Calculated properties

According to r2SCAN+rVV10//rev-vdW-DF2, the reaction Co(tmeda)(CH3)Cl* → Co(tmeda)Cl* + CH3* on Co(0001) (tmeda: tetramethylethylenediamine) (remark: this method puts whole depositions too far uphill; a pose with a barely broken bond is lower) has a ΔE of reaction with adsorbates at infinite separation of -0.61 eV.
According to harmonic transition-state theory on rev-vdW-DF2, the surface reaction SiH₂I₂_ad → SiHI₂_ad + H_ad on Si-terminated WSi₂(112) (tetragonal phase) in the presence of 5.6 coadsorbed I per nm² (1.24 nm² surface supercell) (remark: this method missed its lab check on clean surfaces' barriers; the layer has a lower arrangement that the search missed; the barrier may be too high, as the path starts above the reactants' lowest state; the surface itself rearranges; the layer rearranges into a higher form than its reference, and a lower one may exist; may include a further rebuilding of the surface; a lower path, on which other bonds change too, may exist) has a log10 of the probability of reaction per impinging gas molecule at 300 °C, provided the layer does not block it of -20.2.
At the RPBE ΔSCF on r2SCAN+rVV10 geometries level, a surface Ru atom (bonded to H, O and 9 Ru; 1.1 Å below the adsorbate-free surface's top heavy atom; one of 2 alike) beside reacted SiH3(NEt2) (split into C4H11NSi (on O and Ru) and 2 × H (on Ru)) on Ru(0001)-(2×2) with 0.25 ML of O in hcp sites (surface coverage 0.99 nm⁻²) (remark: its lab check passed, but had no case like this; other products may be lower) shows a BE(Ru 3d5/2) relative to the Fermi edge with single-line experimental calibration of 279.94 eV and a ΔBE(Ru 3d5/2) vs. the substrate peak of -0.06 eV.
According to HSE06 on r2SCAN geometries, an O atom (bonded to 1 In and 2 Ga; 2.95 Å from the defect) at an O vacancy with one H 2.9 Å away (charge -1; as H on metal; the missing O was bonded to 2 Ga and 1 Zn; the metals nearest to the vacant site are In at 2.1 Å, In at 2.1 Å, Zn at 2.2 Å, Zn at 3.3 Å and Ga at 3.4 Å) in amorphous mixed oxide of indium, gallium and zinc in the atomic proportions 2:1:2 (remark: such values missed their lab check; a learned potential made the glass; it may ionize in a larger cell; metals trap two of the electrons, and in HSE06 such forms are almost never as stable as charge +1; includes a lasting rearrangement of the glass) has a ¹⁷O quadrupolar coupling constant C_Q of 4.95 MHz.
At the r2SCAN level, a Bi–S defect pair (Bi(Si)–S(Si)) in diamond cubic Si (spin-polarized, total moment 0 μB at charge state +1 and 1 μB at charge state 0) (remark: it has rearranged away from the named sites; depends on the cell's size; such values missed their lab check) shows a Franck–Condon relaxation energy in charge state +1 after a vertical transition from charge state 0 of 0.03 eV, a Huang–Rhys factor in charge state +1, starting from the geometry of charge state 0 of 1.1, an effective harmonic phonon energy of the q = +1 potential energy curve in the +1/0 configuration coordinate diagram of 30 meV, a Franck–Condon relaxation energy in charge state 0 after a vertical transition from charge state +1 of 0.03 eV, a Huang–Rhys factor in charge state 0, starting from the geometry of charge state +1 of 0.99 and an effective harmonic phonon energy of the q = 0 potential energy curve in the +1/0 configuration coordinate diagram of 28 meV.
According to r2SCAN, RuAl in Pm-3m (in tension along [210], other stresses relaxed) has a bond length d of the most stretched Ru–Ru pair at a tensile strain of 0% of 2.981 Å, a bond length d of the most stretched Ru–Ru pair at a tensile strain of 1% of 3.006 Å, a bond length d of the most stretched Ru–Ru pair at a tensile strain of 2.5% of 3.045 Å, a bond length d of the most stretched Ru–Ru pair at a tensile strain of 5% of 3.111 Å, a bond length d of the most stretched Ru–Ru pair at a tensile strain of 7.5% of 3.177 Å and a bond length d of the most stretched Ru–Ru pair at a tensile strain of 10% of 3.244 Å.
At the HSE06 level, a La–vacancy defect pair (La(Ca)–V(Ca)) in cubic CaF₂ (global-minimum configuration found for each charge state) (remark: not checked against measurements) shows a lowest diagonal component of the elastic dipole tensor in its principal axes, for charge state -1 and a Fermi level at the valence band edge (positive if it swells the crystal) of 10.2 eV, an intermediate principal component of the defect elastic dipole in charge state -1, Fermi energy at the valence-band maximum, positive for a defect that expands the host of 11.0 eV and a P1 in the -1 charge state for EF = Ev (elastic dipole principal values ordered P1 ≥ P2 ≥ P3, positive for dilatation of the crystal) of 12.1 eV.
According to PBEsol, substitutional V on the Zr site at a prismatic ⟨a⟩ edge dislocation in Zr in No. 194 (b = 1/3⟨11-20⟩, ξ ∥ [0001], gliding on (1-100), periodic images of the defect 10.2 Å apart along the line) has a dNN(V) at the dislocation core of 2.74 Å, a net charge of V at the dislocation core from Löwdin population analysis of 0.30 e, a distance r from the core center, most stable site of 1.9 Å and an excess Voronoi volume of its most stable site in the clean dislocation core of -4.2 %.
According to optB88-vdW//rev-vdW-DF2, IrCl(CO)₃ on CO-precovered Ir(111) (5.8 CO/nm²) (1.03 nm² surface supercell) (remark: the same calculation in rev-vdW-DF2 missed its lab check on clean surfaces; the layer rearranges into a higher form than its reference, and a lower one may exist) has an E_ads (negative if bound) of -2.39 eV.
At the LDA level, anatase TiO2 with 1 In for Ti and 1 Sb for Ti in 16 formula units (lowest arrangement found, stress-free, space group Pm, the ideal anatase cell's axes a ≤ b) (remark: the same calculation in r2SCAN+rVV10 missed its lab check; functionals disagree on whether it's polar; the cell is polar, so this may be a frozen ferroelectric's response) shows a frequency of the a-polarised soft phonon of 36 cm^-1, a wavenumber of the soft transverse optical phonon polarised along b of 244 cm^-1, a soft-mode frequency along the c axis of 320 cm^-1, a soft-mode fraction of the ionic dielectric constant along a of 0.61, a soft-mode fraction of the ionic dielectric constant along b of 0.54 and a soft-mode dielectric strength normalised to the sum over all polar phonons (E ∥ c) of 0.21.
According to HSE06 ΔSCF on r2SCAN+rVV10 geometries, a Cl atom (bonded to Hf; accepting an H bond from O; one of 3 alike) of intact adsorbed HfCl4 on amorphous Ta₂O₅ with a surface OH density of 4.7 nm⁻² (surface coverage 0.79 nm⁻²) (remark: not checked against measurements; one small patch, and a learned potential made the glass; the surface is metastable, as it has a lower form) has a ΔBE(Cl 2p3/2) vs. Cl bonded to Hf in HfCl₄(g) of -3.06 eV.
According to r2SCAN-D4//ωB97X-D3(BJ), the gas-phase dissociative electron attachment e⁻ + GeMe3(dmp) → GeMe3⁻ + dmp (dmp: 3-dimethylaminopropyl) (remark: not checked against measurements) has a thermochemical threshold at 0 K of 1.90 eV.
According to r2SCAN on r2SCAN+rVV10 geometries, a surface Hf atom (bonded to 6 O, and to O of the adsorbate; 3.1 Å below the adsorbate-free surface's top heavy atom) beside intact adsorbed SOCl2 on amorphous HfO₂ with a surface OH density of 6.7 nm⁻² (surface coverage 0.84 nm⁻²) (remark: one small patch, and a learned potential made the glass; at best metastable, as a reacted form is lower) has a Bader effective charge of hafnium in the ground state of 2.64 e and a QTAIM charge of Hf in the presence of the core hole, including the hole's charge of 2.79 e.
According to B3LYP-D4/C-PCM, the 1st TS of Zn-S scission in ZnS wet etching (etchant HCl, water solvent, cluster model Zn(OH)(H₂O)₂-SH) (3 further explicit waters, etchant at 1 mol/L, its parts already together, a path on which the metal first binds the new group; at this point: Zn-Cl forms) has a d(Zn–S) for the bond to the leaving group of 2.263 Å, a modulus of the imaginary frequency ωi of 76 cm^-1, a Zn-Cl distance (forming bond) of 2.989 Å and an angle between the forming bond and the leaving-group bond of 96 deg.
At the r2SCAN-D4//rev-vdW-DF2 level, solid Ti(C4H12AsClN2)(NMe2)Cl3 (C4H12AsClN2 has SMILES CN(C)[As](Cl)N(C)C) (molecular solid, P21/c, 4 f.u. per primitive cell) (remark: the same calculation in rev-vdW-DF2 missed its lab check on differences between like compounds) shows an enthalpy of sublimation at 298 K of 112.0 kJ mol⁻¹.
According to r2SCAN, interstitial H in amorphous In-Ga-Zn oxide (In:Ga:Zn = 10:1:1) (177-atom sample no. 1, Fermi level at the conduction band minimum, against ½H2) (remark: a learned potential made the glass; the activation energy is too high, to judge by measurements) has a combined formation (lowest) and long-range migration energy, E_f + Eb, in the +1 charge state of -0.35 eV.
At the r2SCAN on HSE06 geometries level, C on O's site next to C on O's site in monoclinic ZrO2 in P21/c (charge +1, spin 1/2, on the O site with 3 Zr at a mean 2.09 Å and the O site with 3 Zr at a mean 2.09 Å, about C1 symmetry, nucleus: Zr with 6 O at 2.06 to 2.22 Å and 1 C at 2.38 Å, 2.38 Å from the atom with the most spin) shows an integrated spin magnetization in the atom's Voronoi volume of 0.057 electrons.
At the RPBE//rev-vdW-DF2 level, an adsorbed H atom on the Si-terminated Mo₃Si(110) surface precovered with 11.1 C atoms/nm² (1.35 nm² surface supercell) (remark: the same calculation in rev-vdW-DF2 missed its lab check on clean surfaces; the surface itself rearranges; the layer rearranges into a lower form than its reference; may include a further rebuilding of the surface) shows a formation energy w.r.t. H₂ gas of -0.33 eV and an adsorption energy penalty vs. the clean surface (positive = weaker binding) of -0.40 eV.
At the r2SCAN+rVV10 level, the reaction Al(C2H5)* + 2 F* → Al vacancy + AlF2(C2H5)(g) at a top Al atom (originally bonded to 6 F) on alpha-AlF₃ (01-12), 6-fold coordinated site (surface unit cell of 1.92 nm²) (remark: not checked against measurements) shows a ΔE_des of the etch product of 5.43 eV.
At the r2SCAN level, an O atom (neighbours In at 2.04 Å (which has 5 O), In at 2.10 Å (6 O), In at 2.34 Å (4 O); 1.99 Å from the defect) at an O vacancy holding one H (charge -1; as H on metal; the missing O was bonded to 3 In and 1 Ga; nearest metals Ga at 2.0 Å, In at 2.3 Å, In at 2.3 Å, In at 2.4 Å and Ga at 2.8 Å) in amorphous In-Ga-Zn oxide (In:Ga:Zn = 2:3:1) (remark: such values missed their lab check; a learned potential made the glass; it may ionize in a larger cell; metals trap two of the electrons, and in HSE06 such forms are almost never as stable as charge +1; includes a lasting rearrangement of the glass) shows a ¹⁷O quadrupolar coupling constant C_Q of -4.41 MHz and a quadrupolar asymmetry parameter ηQ of 0.40.
According to r2SCAN molecular dynamics, one impact of a neutral 25 eV Ar atom on unsupported ML h-BN (0° incidence (along the surface normal), flight line 0.08 Å from N and 1.38 Å from B in the top plane, slab temperature 0 K, depth = distance below the highest host atom, negative if above) (remark: one trajectory, not a mean) has a distance from the projectile to the nearest atom at 103 fs of 2.95 Å.
At the LAK with a full core hole on r2SCAN geometries level, an O atom (of a hydroxyl; neighbours Zn at 1.91 Å (which has 4 O), In at 2.30 Å (6 O); H at 0.976 Å; 0.98 Å from the defect) at interstitial H (charge +1; as a hydroxyl; nearest metals Zn at 2.4 Å, In at 2.6 Å, In at 2.8 Å, In at 2.9 Å and In at 3.0 Å) in indium zinc oxide (amorphous, 2 In per 1 Zn) (broadening of 1 eV, energy axis shifted so the ZnO peak matches experiment) (remark: such values missed their lab check; a learned potential made the glass; the structure isn't a minimum in HSE06) shows an oxygen K-edge photoabsorption onset (defined by σ reaching 0.25 Mb) of 532.90 eV, an O K-edge XAS intensity-weighted average energy (IWAE, 528–548 eV) of 539.29 eV, an O K-edge XANES peak energy (peak 1 of 2) of 537.3 eV and an E_peak (O K-edge XAS, 2nd of 2 peaks) of 539.8 eV.
At the B3LYP-D4/C-PCM level, the first-order saddle point in the aqueous H₃O⁺ acid hydrolysis of the Al-N bond of the Al(OH)F(H₂O)-NHAl(OH)₂(H₂O) cluster modelling AlN (3 further explicit waters, etchant at 1 mol/L, hydrolysis; at this point: Al-N breaks and H transfer) shows a d(Al–N) for the bond to the leaving group of 2.878 Å and a modulus of the imaginary frequency ωi of 177 cm^-1.
According to r2SCAN, an O atom (bonded to 2 Ga and 1 Zn; 3.05 Å from the defect) at interstitial H (charge +1; as a hydroxyl; nearest metals Zn at 2.5 Å, Ga at 2.5 Å, Ga at 2.6 Å, Zn at 2.6 Å and Ga at 2.7 Å) in amorphous mixed oxide of indium, gallium and zinc in the atomic proportions 1:4:1 (remark: such values missed their lab check; a learned potential made the glass) has a ¹⁷O quadrupolar coupling constant C_Q of 5.76 MHz and a quadrupolar asymmetry parameter ηQ of 0.46.